DFT results

formula  space group  system  method  remark  result  measured
Ba3Al2Sn2  Immm  -  DFT (r2SCAN)  -  magnetic moment per atom 0.0 μB/atom  -
Pt2CuZn  I4/mmm  -  r²SCAN+rVV10  -  theoretical density 15.83 g cm⁻³; energy relative to competing phases -8 meV per atom; cohesive energy of the solid 4.93 eV per atom; N(EF) 0.35 per eV per atom  -
CaMgFeF6  P312  -  DFT (r2SCAN)  -  formation energy -3.4 eV per atom  -
Lu2NiGe3  P6/mmm  compare: mixture  PBEsol against the same mixture  -  PBEsol energy relative to the mixture of competing phases 65 meV per atom  -
Rb2KCrF6  Fm-3m  -  DFT (r2SCAN)  -  magnetic moment per atom 0.3 μB/atom  -
K2BiScTe4  R-3m  -  DD-r²SCANH with spin-orbit coupling  -  computed band gap 1.0 eV  -
norbergite-type Al3BO6  -  -  r²SCAN+rVV10  -  rigidity modulus 152 GPa; modulus of elasticity 375 GPa  -
Rb2NaMnCl6  P21/c  -  r²SCAN+U  -  computed smallest valence-to-conduction band separation at the same k-point 0.43 eV  -
TlCoO2  R32  -  DFT (r2SCAN)  -  computed smallest valence-to-conduction band separation at the same k-point 0.14 eV  -
K3CoO4  I-42m  -  r²SCAN+U  -  theoretical density 2.77 g cm⁻³; energy relative to competing phases 102 meV per atom  -
K3NiO2  P42/mnm  -  DFT (r2SCAN)  -  maximum local magnetic moment 0.82 μB; magnetization 0.09 T; energy of the lowest non-ferromagnetic order relative to the ferromagnetic state 0.0 meV per magnetic atom  -
Zn(OH)2  Pmn21  -  DFT (r2SCAN)  -  theoretical density 3.81 g cm⁻³; energy relative to competing phases 41 meV per atom; cohesive energy of the solid 3.61 eV per atom  Zn(OH)2 (P212121): density = 3.082 g/cm³
BaAg2Hg2S4  P4/nbm  -  r²SCAN+rVV10  -  V/N 28 Å^3/atom  -
U2PS  R-3m  -  r²SCAN+rVV10  -  formation energy -1.5 eV per atom  -
Bi2ZnO6  P42/mnm  -  mBJ  -  computed mBJ band gap indirectness (E_dir − Eg) 0.35 eV  -
CsC2N3  R3  -  hybrid DFT (HSE06)  -  computed smallest valence-to-conduction band separation at the same k-point 3.48 eV  -
Sr2CuAuAs2  Pmma  -  r²SCAN+rVV10  -  formation energy -1.0 eV per atom  -
triclinic Mg2B2O5  -  -  DFT (r2SCAN)  -  bulk modulus B0 129 GPa  -
NaBe2(BO3)F2  C2  -  DFT (r2SCAN)  -  formation energy -3.0 eV per atom  -
LaYN2  R-3m  -  DD-r²SCANH with spin-orbit coupling  -  lowest direct band-to-band transition energy minus band gap in DD-r2SCANH 0.00 eV  -
Cr3O4  Immm  -  r²SCAN+U  -  magnetic moment per atom 0.0 μB/atom  -
BaGd2O4  Cmcm  -  DFT (r2SCAN)  -  magnetic moment per atom 0.0 μB/atom  -
LiCaBe2Si2  P-3m1  -  DFT (r2SCAN)  -  theoretical density 2.18 g cm⁻³; energy relative to competing phases 90 meV per atom; cohesive energy of the solid 3.65 eV per atom; N(EF) 0.34 per eV per atom  -
Li2SiN2  P42/nmc  -  DFT (r2SCAN)  -  theoretical density 2.78 g cm⁻³; energy relative to competing phases 224 meV per atom; cohesive energy of the solid 4.37 eV per atom  -
CsCuZnP4  I-4m2  spin-restricted  DFT (r2SCAN)  -  theoretical density 4.46 g cm⁻³; cohesive energy of the solid 3.11 eV per atom; N(EF) 0.20 per eV per atom  -
YFe(BO3)2  R32  double counting: following, kelvin: 600  PBEsol+DMFT at 600 K, paramagnetic  -  DMFT bandgap Eg in the PM phase 4.2 eV; largest screened local moment along one axis from paramagnetic DMFT 4.7 μB; largest DMFT instantaneous local moment m_inst along the spin quantisation axis 4.77 μB  -
Be2B2O3  I41/amd  -  DFT (r2SCAN)  -  bulk modulus B0 213 GPa  -
Ge2H2O3  Fd-3m  -  r²SCAN+D4  -  computed smallest valence-to-conduction band separation at the same k-point 4.57 eV  -
ErAlO3  Cmcm  -  hybrid DFT (HSE06)  4f levels left out  computed band gap 4.8 eV  -
CeHfO4  P-4m2  -  DFT (r2SCAN)  -  formation energy -3.7 eV per atom  -
Ti2Nb3Ni4Ir11  P4/mmm  -  DFT (r2SCAN)  -  formation energy -0.6 eV per atom  -
KNaMn2O4  Pm  -  r²SCAN+U+rVV10  -  theoretical density 4.05 g cm⁻³; energy relative to competing phases 40 meV per atom  -